Simulation summary

| Compound | System | Theory | Remark | Result |
|---|---|---|---|---|
| rock-salt MgO with 1 Be for Mg in 16 formula units | (001) film clamped to the lattice of VN, space group Cm, pseudocubic axes a ≤ b, single domain at 0 K and fixed strain | LDA | not checked against measurements; r2SCAN+rVV10 missed a lab check of how strain shifts anatase's soft mode; r2SCAN+rVV10 misses the rise in permittivity seen in real (Be,Mg)O films | polarization induced by 1 MV/cm (normal to the film, in the softer sense) 1.04 μC/cm²; energy density stored at 1 MV/cm (normal to the film, in the softer sense) 0.52 J/cm³ |
| amorphous InGaZnO4 | In atom (bonded to 6 O; 3.91 Å from the defect) (the higher in coupling of 2 such) at an O vacancy holding one H (charge -1; as H on metal; the missing O was bonded to 2 In and 2 Zn; nearest metals In at 2.0 Å, Zn at 2.0 Å, In at 2.5 Å, Zn at 2.8 Å and Ga at 3.6 Å) | LAK on r²SCAN geometries | such values missed their lab check, which had only other elements; a learned potential made the glass; it may ionize in a larger cell; metals trap two of the electrons, and in HSE06 such forms are almost never as stable as charge +1 | quadrupole coupling C_Q of ¹¹⁵In 307 MHz |